Simulation summary

When Al3As4Cd4GaO4 (P1) is calculated with PBEsol (remark: doubtful: the gap is so narrow that the bands may be inverted), the hole effective mass (harmonic mean over directions) is 0.572 m_0.